Calculated properties

Compound, Symmetry, Case, Method, Remark, Work function [eV]
Ca2MgIn6, -, "(10-10)-oriented film, about 11 Å thick (on the ordered crystal's own axes), with Al for the outermost In", GGA-PBEsol, -, 3.50
Pt4Cu5, I4/mmm, "(001) slab, 5.7 Å film", r2SCAN meta-GGA, -, 5.24
ScGeTe3, P21/m, "sheet, 1 layer", TM, -, 5.28
CuGaGe, F-43m, "(110) slab, 4.1 Å film", r2SCAN meta-GGA, -, 4.53
TiIrAl2, I-4m2, "(100) slab, 5.8 Å film", MS-B86bl, -, 4.17
IrGe, Pnma, "(100) slab, 8.3 Å film", HSE06 hybrid DFT, -, 4.87
Zr2NbIn, -, "(110)-oriented film, about 12 Å thick, with Pb for the outermost In", rev-vdW-DF2, -, 4.52
Pr2Pt2In, P4/mbm, "(100) slab, 3.9 Å film", PBEsol+SOC, -, 2.37
Ir2Pd3, R-3m, "(10-11) slab, 9.4 Å film", r2SCAN meta-GGA, -, 5.03
Ru2NiCuAl4, I4mm, "(100) surface, 6.0 Å film", r2SCAN meta-GGA, -, 4.79
TaTe3, P2_1/m, "freestanding sheet, 1 layer", r2SCAN+D3(BJ), -, 4.51
MgPtIn, I4mm, "(100) slab, 8.7 Å film", BEEF-vdW, -, 4.07
Fe3B4, Immm, "(010) surface, 4.4 Å film", HSE06 hybrid DFT, doubtful, 5.07
VNi, P4/nmm, "(110) slab, 10.4 Å film", HSE06 hybrid DFT, -, 4.63
La4RhPd, P4/mcc, "(101) slab, 9.5 Å film", r2SCAN+SOC, -, 2.70
Ti6Ni2N, C2/m, "(100) surface, 20.1 Å film", v2-sregTM, -, 4.65